Formula, Case, Method, Remark, "Hf 4f7/2 binding energy (referenced to the vacuum level of the adsorbate-free surface, calibrated to one measured line) [eV]"
amine-functionalized monoclinic HfO2(001) bearing 3.8 bridging NH2 and 3.8 bridging OH groups per square nanometer, "surface Hf atom (bonded to 6 O; 1.7 Å below the adsorbate-free surface's top heavy atom) beside intact adsorbed Cl2, coverage 0.95 × 10¹⁴ cm⁻²", HSE06 ΔSCF on r2SCAN+rVV10 geometries, "its lab check passed, but had no case like this; the surface is metastable, as it has a lower form; its calibration, in a metal, may not carry over; at best metastable, as a reacted form is lower; a bond of the surface opens; less sure for a transition metal in a compound", 20.87